Calculated properties

Within optB88-vdW on rev-vdW-DF2 geometries, an ordered monolayer of the carboxylic acid C13H26O2 (R-COOH → RCOO* + H*, R = dodecyl, H* on a surface anion) on bare (100)-oriented MgO surface (1-molecule cell, 3.79 molecules/nm²) (remark: not checked against measurements) is found to have a reaction energy per molecule (from the uncoated surface and the gas, negative if favourable) of -2.84 eV.

Within rev-vdW-DF2, an ordered monolayer of the thiol C12H26S (R-SH → RS* + H*, R = dodecyl, H* on a surface anion) on bare α-Al2O3(1-102) (2.74 molecules per nm², 2 per cell) (remark: not checked against measurements) is found to have a reaction energy per molecule (from the uncoated surface and the gas, negative if favourable) of -2.23 eV and a reaction energy per area (from the uncoated surface and the gas, negative if favourable) of -6.1 eV/nm².